We ran B3LYP-D4/C-PCM with no outer waters on the [Ga(C6H5N3)(H2O)5]³⁺ complex in water (octahedral, singlet, ligand bound by 1 ring N, protonated at ring N; ligand, in any protonation state: benzotriazole) and found that its highest harmonic vibrational frequency is 3788 cm⁻¹. When the monoanion [Ge(C3H2O4)(OH)3(H2O)]⁻ in water solution (distorted octahedral, singlet, ligand bound by 2 carboxyl O; ligand, in any protonation state: malonate) is calculated with B3LYP-D4/C-PCM with no outer waters, the highest harmonic vibrational frequency is 3822 cm⁻¹. We ran B3LYP-D4/C-PCM with no outer waters on Zn(CH3O3S)(H2O)5⁺ (aq) (octahedral, singlet, ligand bound by 1 sulfuryl O; ligand, in any protonation state: methanesulfonate) and found that its highest harmonic vibrational frequency is 3823 cm⁻¹. When aqueous [IrCl6]³⁻ (octahedral, singlet) is calculated with B3LYP-D4/C-PCM with no outer waters, the highest harmonic vibrational frequency is 285 cm⁻¹. When the [Ru(C2H3N)(H2O)5]³⁺ complex in water (octahedral, doublet, ligand bound by 1 N; ligand, in any protonation state: acetonitrile) is calculated with B3LYP-D4/C-PCM with no outer waters, the highest harmonic vibrational frequency is 3776 cm⁻¹. We ran B3LYP-D4/C-PCM with no outer waters on Co(NCS)(H2O)5⁺ (aq) (octahedral, quartet, ligand bound by 1 N; ligand, in any protonation state: thiocyanate) and found that its highest harmonic vibrational frequency is 3830 cm⁻¹. We ran B3LYP-D4/C-PCM with no outer waters on In(C4H5NO4)(H2O)3⁺ (aq) (octahedral, singlet, ligand bound by 1 amine N and 2 carboxyl O; ligand, in any protonation state: L-aspartate) and found that its highest harmonic vibrational frequency is 3795 cm⁻¹. We ran B3LYP-D4/C-PCM with no outer waters on the aqueous species In(C6H12NO4)(H2O)3²⁺ (capped octahedral, singlet, ligand bound by 2 alcohol OH, 1 amine N and 1 carboxyl O, protonated at coordinated alcohol O ×2; ligand, in any protonation state: bicinate) and found that its highest harmonic vibrational frequency is 3813 cm⁻¹. We ran B3LYP-D4/C-PCM with no outer waters on the monoanion [Sn(OH)3]⁻ in water solution (trigonal pyramidal, singlet) and found that its highest harmonic vibrational frequency is 3794 cm⁻¹. When Ru(C3H5NO2S)(H2O)3⁺ (aq) (octahedral, doublet, ligand bound by 1 amine N, 1 carboxyl O and 1 thiol S; ligand, in any protonation state: L-cysteinate) is calculated with B3LYP-D4/C-PCM with no outer waters, the highest harmonic vibrational frequency is 3807 cm⁻¹. When Zn(C5H8NO2)(H2O)4⁺ (aq) (octahedral, singlet, ligand bound by 1 amine N and 1 carboxyl O; ligand, in any protonation state: L-prolinate) is calculated with B3LYP-D4/C-PCM with no outer waters, the highest harmonic vibrational frequency is 3831 cm⁻¹. When Zn(C2H4NO2)(H2O)4⁺ (aq) (octahedral, singlet, ligand bound by 1 O on N and 1 carbonyl O, protonated at amide N; ligand, in any protonation state: acetohydroxamate) is calculated with B3LYP-D4/C-PCM with no outer waters, the highest harmonic vibrational frequency is 3828 cm⁻¹. When the aqueous species Ga(C3H6NO3)(H2O)4²⁺ (octahedral, singlet, ligand bound by 1 amine N and 1 carboxyl O, protonated at alcohol O; ligand, in any protonation state: L-serinate) is calculated with B3LYP-D4/C-PCM with no outer waters, the highest harmonic vibrational frequency is 3792 cm⁻¹. We ran B3LYP-D4/C-PCM with no outer waters on [Si(C6H4NO2)(OH)3] in water (trigonal bipyramidal, singlet, ligand bound by 1 carboxyl O and 1 ring N; ligand, in any protonation state: picolinate) and found that its highest harmonic vibrational frequency is 3821 cm⁻¹. When the monoanion [TeO(HO2)2(OH)3]⁻ in water solution (octahedral, singlet, ligand bound by 2 O, protonated at O ×2; ligand, in any protonation state: peroxide) is calculated with B3LYP-D4/C-PCM with no outer waters, the highest harmonic vibrational frequency is 3741 cm⁻¹. We ran B3LYP-D4/C-PCM with no outer waters on the aqueous species Ga(NH3)3(OH)(H2O)2²⁺ (octahedral, singlet) and found that its highest harmonic vibrational frequency is 3826 cm⁻¹. We ran B3LYP-D4/C-PCM with no outer waters on aqueous [NbO(C2O4)(OH)(H2O)2] (distorted octahedral, singlet, ligand bound by 2 carboxyl O; ligand, in any protonation state: oxalate) and found that its highest harmonic vibrational frequency is 3830 cm⁻¹. When aqueous [Hf(NH2O)(OH)(H2O)5]²⁺ (distorted dodecahedral, singlet, ligand bound by 1 O on N and 1 amine N; ligand, in any protonation state: hydroxylamine) is calculated with B3LYP-D4/C-PCM with no outer waters, the highest harmonic vibrational frequency is 3828 cm⁻¹. When aqueous [Cu(NO2)(H2O)5]⁺ (octahedral, doublet, ligand bound by 1 N; ligand, in any protonation state: nitrite) is calculated with B3LYP-D4/C-PCM with no outer waters, the highest harmonic vibrational frequency is 3841 cm⁻¹. We ran B3LYP-D4/C-PCM with no outer waters on aqueous [Co(HO2)(O2)(H2O)4] (octahedral, quintet, ligand bound by 2 O, protonated at O; ligand, in any protonation state: peroxide) (remark: a ligand is largely a radical, so the oxidation state is only formal) and found that its highest harmonic vibrational frequency is 3832 cm⁻¹. We ran B3LYP-D4/C-PCM with no outer waters on [PdCl3(OH)]2− in water (square planar, singlet) and found that its highest harmonic vibrational frequency is 3759 cm⁻¹. When [Cu(HO2)(OH)(H2O)3] in water (square pyramidal, doublet, ligand bound by 1 O, protonated at O; ligand, in any protonation state: peroxide) is calculated with B3LYP-D4/C-PCM with no outer waters, the highest harmonic vibrational frequency is 3845 cm⁻¹. We ran B3LYP-D4/C-PCM with no outer waters on CaCl(H2O)6⁺ (aq) (pentagonal bipyramidal, singlet) and found that its highest harmonic vibrational frequency is 3852 cm⁻¹. We ran B3LYP-D4/C-PCM with no outer waters on aqueous [InF4(H2O)2]⁻ (octahedral, singlet) and found that its highest harmonic vibrational frequency is 3816 cm⁻¹. When aqueous [B(C4H4O6)(OH)2]⁻ (tetrahedral, singlet, ligand bound by 1 alcohol O and 1 carboxyl O, protonated at alcohol O and carboxyl O; ligand, in any protonation state: L-tartrate) is calculated with B3LYP-D4/C-PCM with no outer waters, the highest harmonic vibrational frequency is 3820 cm⁻¹. When [TaF(OH)4(H2O)] in water (octahedral, singlet) is calculated with B3LYP-D4/C-PCM with no outer waters, the highest harmonic vibrational frequency is 3837 cm⁻¹. When Pt(OH)(H2O)3⁺ (aq) (square planar, singlet) is calculated with B3LYP-D4/C-PCM with no outer waters, the highest harmonic vibrational frequency is 3781 cm⁻¹. When aqueous [Zn(C2H3O3)(H2O)4]⁺ (octahedral, singlet, ligand bound by 1 alcohol OH and 1 carboxyl O, protonated at coordinated alcohol O; ligand, in any protonation state: glycolate) is calculated with B3LYP-D4/C-PCM with no outer waters, the highest harmonic vibrational frequency is 3828 cm⁻¹. We ran B3LYP-D4/C-PCM with no outer waters on aqueous [Zn(NO3)2(H2O)4] (octahedral, singlet, ligand bound by 2 O; ligand, in any protonation state: nitrate) and found that its highest harmonic vibrational frequency is 3824 cm⁻¹. We ran B3LYP-D4/C-PCM with no outer waters on aqueous [Ga(C2H7NO)(C2H8NO)(OH)(H2O)2]³⁺ (octahedral, singlet, ligand bound by 2 alcohol OH and 1 amine N, protonated at amine N and coordinated alcohol O ×2; ligand, in any protonation state: ethanolamine) and found that its highest harmonic vibrational frequency is 3804 cm⁻¹. When [Ta(H3SiO4)(OH)4(H2O)] in water (distorted octahedral, singlet, ligand bound by 1 O, protonated at O ×3; ligand, in any protonation state: silicate) is calculated with B3LYP-D4/C-PCM with no outer waters, the highest harmonic vibrational frequency is 3828 cm⁻¹. When the [Ti(NH3)(H2O)5]³⁺ complex in water (octahedral, doublet) is calculated with B3LYP-D4/C-PCM with no outer waters, the highest harmonic vibrational frequency is 3809 cm⁻¹.